{"compound": "a-InGaZnO4 (cooling rate 3 K/ps)", "system": "Ga atom (bonded to 4 O; 3.52 Å from the defect) at interstitial H (charge -1; as a hydroxyl; nearest metals Zn at 2.3 Å, Zn at 2.5 Å, In at 2.6 Å, In at 2.6 Å and Ga at 3.0 Å)", "method": "HSE06 on r2SCAN geometries", "remark": "such values missed their lab check; a learned potential made the glass; it may ionize in a larger cell; metals trap two of the electrons, and in HSE06 such forms are almost never as stable as charge +1; the sign means little, as η is near 1", "⁷¹Ga quadrupolar coupling constant C_Q [MHz]": -14.4}
{"compound": "amorphous Ga-Zn-O with Ga:Zn = 2:1", "system": "Ga atom (neighbours O at 1.82, 1.88 and 1.94 Å; H at 1.58 Å; nearest metal Zn at 2.88 Å; 1.58 Å from the defect) at interstitial H (charge -1; as H on metal; nearest metals Ga at 1.6 Å, Ga at 1.9 Å, Ga at 2.6 Å, Zn at 2.7 Å and Zn at 3.2 Å)", "method": "HSE06 on r2SCAN geometries", "remark": "such values missed their lab check; a learned potential made the glass; usually not the lowest form at this charge; the sign means little, as η is near 1", "⁷¹Ga quadrupolar coupling constant C_Q [MHz]": 27.6, "η_Q": 0.94}
{"compound": "amorphous indium gallium zinc oxide with an atomic ratio of In:Ga:Zn = 3:1:1", "system": "Ga atom (neighbours O at 1.84, 1.88 and 1.89 Å; H at 1.59 Å; nearest metal Ga at 2.88 Å; 1.59 Å from the defect) at an O vacancy holding one H (charge -1; as H on metal; the missing O was bonded to 2 In and 1 Ga; nearest metals Ga at 1.9 Å, In at 2.2 Å, In at 2.5 Å, In at 3.5 Å and In at 3.7 Å)", "method": "HSE06 on r2SCAN geometries", "remark": "such values missed their lab check; a learned potential made the glass; it may ionize in a larger cell; metals trap two of the electrons, and in HSE06 such forms are almost never as stable as charge +1", "⁷¹Ga quadrupolar coupling constant C_Q [MHz]": 17.2, "η_Q": 0.77}
{"compound": "amorphous indium gallium zinc oxide with an atomic ratio of In:Ga:Zn = 1:1:4", "system": "Ga atom (bonded to 4 O; 3.22 Å from the defect) at an O vacancy (charge +2; the missing O was bonded to 2 Ga and 1 Zn; nearest metals Zn at 2.6 Å, Ga at 3.0 Å, Zn at 3.1 Å, Ga at 3.1 Å and In at 3.1 Å)", "method": "r²SCAN", "remark": "such values missed their lab check; a learned potential made the glass; includes a lasting rearrangement of the glass; the sign means little, as η is near 1", "⁷¹Ga quadrupolar coupling constant C_Q [MHz]": -10.4, "η_Q": 0.98}
{"compound": "amorphous Ga-Zn oxide (Ga:Zn = 1:1)", "system": "Ga atom (bonded to 4 O; 3.68 Å from the defect) at an O vacancy holding two H (charge 0; as two H on metals; the missing O was bonded to 2 Ga and 1 Zn; nearest metals Ga at 1.8 Å, Zn at 1.9 Å, Ga at 2.2 Å, Zn at 3.2 Å and Ga at 3.2 Å)", "method": "r²SCAN", "remark": "such values missed their lab check; a learned potential made the glass", "⁷¹Ga quadrupolar coupling constant C_Q [MHz]": 17.8, "η_Q": 0.66}
{"compound": "amorphous indium gallium zinc oxide with an atomic ratio of In:Ga:Zn = 3:1:2", "system": "Ga atom (bonded to 4 O; 3.21 Å from the defect) at an O vacancy holding one H (charge +1; as H on metal; the missing O was bonded to 1 In, 1 Ga and 2 Zn; nearest metals Zn at 2.0 Å, Zn at 2.0 Å, In at 2.5 Å, Ga at 2.9 Å and Ga at 3.2 Å)", "method": "LAK on r2SCAN geometries", "remark": "such values missed their lab check; a learned potential made the glass", "⁷¹Ga quadrupolar coupling constant C_Q [MHz]": 11.0}
{"compound": "amorphous indium gallium zinc oxide with an atomic ratio of In:Ga:Zn = 2:1:1", "system": "Ga atom (bonded to 4 O; 3.04 Å from the defect) at an O vacancy (charge +2; the missing O was bonded to 1 In, 2 Ga and 1 Zn; nearest metals Ga at 2.1 Å, Ga at 2.2 Å, In at 2.7 Å, Ga at 3.0 Å and Zn at 3.1 Å)", "method": "LAK on r2SCAN geometries", "remark": "such values missed their lab check; a learned potential made the glass; includes a lasting rearrangement of the glass", "⁷¹Ga quadrupolar coupling constant C_Q [MHz]": 22.2}
{"compound": "amorphous In-Ga-O with In:Ga = 1:1", "system": "Ga atom (bonded to 4 O and 1 H; to 5 O without the defect; 2.08 Å from the defect) at an O vacancy holding one H (charge +1; as H on metal; the missing O was bonded to 2 In and 2 Ga; nearest metals In at 2.2 Å, Ga at 2.4 Å, Ga at 2.4 Å, In at 2.8 Å and Ga at 3.4 Å)", "method": "HSE06 on r2SCAN geometries", "remark": "such values missed their lab check; a learned potential made the glass", "⁷¹Ga quadrupolar coupling constant C_Q [MHz]": 22.4}
{"compound": "a-Ga2O3", "system": "Ga atom (bonded to 4 O; 3.77 Å from the defect) at an O vacancy holding one H (charge +1; as H on metal; the missing O was bonded to 3 Ga; nearest metals Ga at 1.7 Å, Ga at 1.9 Å, Ga at 2.5 Å, Ga at 3.1 Å and Ga at 3.5 Å)", "method": "HSE06 on r2SCAN geometries", "remark": "such values missed their lab check; a learned potential made the glass", "⁷¹Ga quadrupolar coupling constant C_Q [MHz]": -5.7}
{"compound": "amorphous In-Ga-Zn oxide (In:Ga:Zn = 4:2:3)", "system": "Ga atom (bonded to 4 O at 1.84 to 1.90 Å), defect-free, quenched sample 3", "method": "HSE06 on r2SCAN geometries", "remark": "such values missed their lab check; a learned potential made the glass", "⁷¹Ga quadrupolar coupling constant C_Q [MHz]": -22.2}
{"compound": "amorphous In-Ga-Zn oxide (In:Ga:Zn = 2:2:1)", "system": "Ga atom (bonded to 4 O; 3.71 Å from the defect) at interstitial H (charge -1; as H on metal; nearest metals In at 1.9 Å, In at 2.0 Å, Ga at 2.8 Å, Ga at 3.0 Å and In at 3.3 Å)", "method": "LAK on r2SCAN geometries", "remark": "such values missed their lab check; a learned potential made the glass; usually not the lowest form at this charge", "⁷¹Ga quadrupolar coupling constant C_Q [MHz]": 20.2}
{"compound": "amorphous indium gallium zinc oxide with an atomic ratio of In:Ga:Zn = 1:1:2", "system": "Ga atom (bonded to 5 O at 1.84 to 2.19 Å), defect-free, melt-quenched sample 3", "method": "LAK on r2SCAN geometries", "remark": "such values missed their lab check; a learned potential made the glass", "⁷¹Ga quadrupolar coupling constant C_Q [MHz]": -20.1}